Calculated properties

bare Rh(111), band of the antisymmetric C-H stretch of CH3 bonded to C (the highest in wavenumber of 3 such; 2 modes per cell) at the reacting site after the step ZnEt2 → ZnEt* + Et*, 1.0 nm² cell by r2SCAN+rVV10 (remark: such values missed their lab check in r2SCAN+rVV10; the product may have lower forms) → harmonic freq. (intensity-weighted avg.) 3037 cm^-1, anharmonic frequency (Morse estimate) 2904 cm^-1, harmonic frequency of the deuterated isotopologue (D replacing H) 2247 cm^-1
NbAl3 (niobium trialuminide) in I4/mmm, D0₂₂, equal biaxial tensile strain within the (110) plane, zero stress along the plane normal by r²SCAN → minimum acoustic tensor eigenvalue ρv² under 8% biaxial strain 46.9 GPa, minimum acoustic tensor eigenvalue ρv² under 12% biaxial strain 33.0 GPa
lone Na atom on unsupported monolayer 1H-MoS2 with one S vacancy on the upper face, under 6% in-plane biaxial tension by r2SCAN+rVV10 (remark: not checked against measurements) → activation energy for passing through the sheet from above, starting from the landing site 3.40 eV, penetration barrier from below, relative to the landing site 3.45 eV
a-InGaZnO4 at a surface coverage of 6.9 OH/nm², reaction O-SiMe2(NMe2)* + H2O → O-SiMe2(OH)* + HNMe2 (co-reactant's ligand exchange; following O-H* + SiMe2(NMe2)2 → O-SiMe2(NMe2)* + HNMe2; the grafted Si is bonded to one O of the surface), 1.16 nm² supercell by RPBE//r2SCAN+rVV10 (remark: not checked against measurements; one patch of a glass that a learned potential made; the by-product is still bonded) → energy of the adsorbed products relative to the separated reactants, prior to desorption 0.82 eV
amorphous ternary oxide containing indium and gallium in a mole ratio of 1 to 1, H on metal at interstitial H (charge -1) by r²SCAN (remark: such values missed their lab check, which had only other elements; a learned potential made the glass; some sites include a lasting rearrangement of the glass; most sites probably have a lower form) → ²H quadrupole coupling e²qQ/h (C_Q), average magnitude over 32 sites 0.069 MHz, smallest ²H NMR quadrupolar coupling magnitude C_Q in a set of 32 sites 0.032 MHz, ²H nuclear quadrupole coupling constant C_Q (absolute value, maximum over 32 sites) 0.106 MHz, SD (1σ) of abs(C_Q) for ²H over 32 sites 0.021 MHz, ⟨abs(C_Q)⟩ of ²H over 3 sites bonded to 2 Ga 0.071 MHz, ⟨abs(C_Q)⟩ of ²H over 4 sites bonded to 1 In 0.056 MHz
HfO2 (hafnium(IV) oxide) in Pca21, pair made of a missing O atom and Sc substituting for Hf, charge +2, spin 1/2, on the O site with 3 Hf at a mean 2.10 Å, about C1 symmetry, nucleus: Sc with 6 O at 2.05 to 2.26 Å, part of the defect, 2.26 Å from the atom with the most spin by PBEsol on HSE06 geometries (remark: transition-metal guests' couplings missed their lab check; the electron may be partly the host's own) → a_iso(⁴⁵Sc) -6.13 MHz, b(⁴⁵Sc) (where A∥ = a + 2b) 1.04 MHz
t-phase Hf0.5Zr0.5O2 (space group P42/nmc) with 6.25 cation% Y and 6.25 cation% Ta, Hf14Zr14Y2Ta2O64 SQS supercell, one configuration, matched to the polar phase's (001) plane at 0% biaxial strain, own lowest-energy orientation by HSE06 on r2SCAN+rVV10 geometries (remark: the same calculation in r2SCAN+rVV10 missed its lab check) → total energy relative to the ferroelectric orthorhombic (Pca2_1) film 41.4 meV per formula unit
iodine loss from adsorbed SiI2OCH(CH3)2 (SiI2OCH(CH3)2* → SiIOCH(CH3)2* + I*) on the Si/Ti-terminated C54-TiSi2(131) slab with bulk axes a < b < c by rev-vdW-DF2 (remark: this method missed its lab check) → transition-state energy relative to the adsorbed reactant 0.01 eV
octafluorocyclobutane adsorbed on fluorinated monoclinic ZrO2(-111), with 18.0 F per nm², 0.75 intact molecules per nm² by ωB97M-V//r2SCAN+rVV10 (remark: not checked against measurements; the surface is metastable, as it has a lower form) → adsorbate binding energy Eb (more negative = stronger binding) -0.50 eV
a free-standing (111) film of 6 cation layers cut from monoclinic (P21/c) HfO2, bare, doped with 1 Si for Hf per 49 Å² cell, dopants in the outermost cation layer by LDA on r2SCAN+rVV10 geometries (remark: not checked against measurements) → solution energy with α-cristobalite consumed and monoclinic HfO2 released 0.219 eV per Si, doping-induced change in the vacuum level difference (dopant-side surface minus opposite surface) 0.31 eV
a single Mg adatom at a close-packed step of Pt(100) by transition-state theory on PBEsol with r2SCAN+rVV10's prefactor (remark: the same calculation in r2SCAN+rVV10 missed its lab check on barriers) → jump rate per path over the step edge to the lower terrace at 25 °C 0.0015 s⁻¹, jump rate per path over the step edge to the lower terrace at 100 °C 2.0 s⁻¹, jump rate per path over the step edge to the lower terrace at 250 °C 7500 s⁻¹, jump rate per path over the step edge to the lower terrace at 400 °C 720000 s⁻¹
wurtzite gallium mononitride in P63mc, pair made of Sn substituting for Ga and Fe substituting for Ga, charge 0, spin 2, about Cs symmetry, nucleus: Ga with 4 N at 1.90 to 1.97 Å, 3.2 Å from the atom with the most spin, mean of 2 alike by r2SCAN on HSE06 geometries → nuclear quadrupole coupling constant (NQCC) of gallium-69 -11.3 MHz, net spin within the atom's Voronoi cell 0.008 electrons
periclase (magnesium monoxide), pair made of B substituting for Mg and B substituting for Mg, charge -1, spin 1/2, about C2v symmetry, nucleus: Mg with 6 O at 2.03 to 2.18 Å, 2.67 Å from the atom with the most spin, mean of 4 alike by r2SCAN on HSE06 geometries (remark: the isotropic part lacks core polarization) → ²⁵Mg Fermi contact term a_iso 1.01 MHz, axial component b of the ²⁵Mg hyperfine tensor (A∥ = A_iso + 2b) 0.10 MHz
N on O's site near the interface of amorphous HfO2 on amorphous InGaZn4O7, 6.5 Å into the amorphous InGaZn4O7 from interface 2, at a site bonded to 1 Ga + 1 In + 2 Zn by HSE06 (remark: one site in one model) → total spin magnetic moment (q = 0) 1 μ_B, distance from the N atom to its nearest bonded neighbor, Ga, in the 0 charge state 1.864 angstrom, atomic charge of N in the intrinsic atomic orbital basis, charge state 0 -0.93 e, highest Hirshfeld atomic spin density, on N, q = 0 0.68 μ_B
diamond cubic elemental silicon, pair made of a substitutional Au atom and a substitutional Al atom, charge 0, spin 1, about C3v symmetry, nucleus: Si with 4 Si at 2.35 to 2.36 Å, 5.94 Å from the atom with the most spin, mean of 6 alike by r2SCAN on HSE06 geometries (remark: the ground state is unsure) → net spin within the atom's Voronoi cell 0.032 electrons
(0001) face of beta-Si3N4 bearing 6.0 NH2 and 6.0 NH species per square nanometre, Zr atom (in C9H24N3Zr; bonded to 3 N, and to 2 N of the surface) of the adsorbed product of the step N-H* + Zr(NEtMe)4 → N-Zr(NEtMe)3* + HNEtMe, surface concentration Γ = 0.67 nm⁻² by r2SCAN on r2SCAN+rVV10 geometries (remark: the product may have lower forms) → ground-state q_Bader(Zr) 2.40 e, Zr Bader charge (core-hole state, incl. hole charge) 2.31 e, increase in the adsorbate's Bader electron population with the core hole (an overestimate of the charge transfer) 0.34
gaseous Cr(CO)5(PF3)⁺, doublet, cation of: pentacarbonyl(trifluorophosphine)chromium by ωB97X-D3(BJ) → Hirshfeld partial charge on chromium 0.24 e, Hirshfeld charge q(CO) of each carbonyl ligand 0.10 e, sum of Hirshfeld atomic charges over the PF₃ ligand 0.21 e, unpaired spin population on chromium from Hirshfeld analysis 0.85, spin population per CO ligand (Hirshfeld) 0.03, Hirshfeld spin population on the phosphorus trifluoride ligand 0.02
bare NiAl(110), etch step CHF3(g) → CHF (on 1 Ni) + 2 F (each on 1 Al) (CHF3 breaking its C-F bond), 0.92 nm² cell by r2SCAN+rVV10 (remark: not checked against measurements; its electronic state is in doubt) → E(TS) − E(adsorbed state) 1.03 eV, transition state energy with respect to the separated reactants 0.84 eV, reverse activation barrier, Ea,rev 2.30 eV, overall activation barrier (maximum energy increase from any state to a subsequent one) 1.03 eV
zinc-blende ZnS in F-43m, Pb substituting for Zn, lowest-energy structure taken separately for each charge by HSE06 (remark: not checked against measurements) → diagonal component of the isotropic elastic dipole tensor, P11 = P22 = P33 (charge state +1, EF at VBM, positive for lattice expansion) 10.3 eV
gaseous Ti(NEtMe)3, name: tris(ethylmethylamido)titanium by binary-encounter-Bethe (BEB) theory on G0W0 levels//ωB97X-D3(BJ) (remark: not checked against measurements) → total electron-impact ionization cross section at the peak 40.2 Å², electron kinetic energy at the ionisation cross-section peak (E_peak) 72 eV
α-quartz germanium(IV) oxide, Al substituting for Ge, charge +1, spin 1, about C2 symmetry, nucleus: Al with 4 O at 1.68 to 1.84 Å, part of the defect, 1.84 Å from the atom with the most spin by r2SCAN on HSE06 geometries → ²⁷Al CQ -16.7 MHz, net spin within the atom's Voronoi cell -0.022 electrons
the gas-phase dissociation Nb(O)Et3⁺ (rearranged) → Nb(O)Et2 + C2H5⁺ by ωB97M-V//ωB97X-D3(BJ) (remark: not checked against measurements) → energy change on dissociation at 0 K 2.74 eV
amorphous In-Ga-Zn oxide (In:Ga:Zn = 1:1:4), O atom (bonded to 1 In and 3 Zn; 2.97 Å from the defect) at interstitial H (charge -1; as a hydroxyl; nearest metals Zn at 2.5 Å, Zn at 2.7 Å, Zn at 2.8 Å, Zn at 2.8 Å and Ga at 3.0 Å) by LAK on r2SCAN geometries (remark: such values missed their lab check; a learned potential made the glass; metals trap two of the electrons, and in HSE06 such forms are almost never as stable as charge +1) → electric quadrupole coupling constant C_Q of the O-17 nucleus 3.09 MHz
amorphous ternary oxide containing gallium and zinc in a mole ratio of 1 to 5, O atom (bonded to 4 Zn; 2.93 Å from the defect) at an O vacancy (charge 0; the missing O was bonded to 4 Zn; nearest metals Zn at 1.3 Å, Zn at 1.7 Å, Zn at 1.8 Å, Zn at 2.9 Å and Zn at 3.5 Å) by HSE06 on r2SCAN geometries (remark: such values missed their lab check; a learned potential made the glass) → electric quadrupole coupling constant C_Q of the O-17 nucleus 1.10 MHz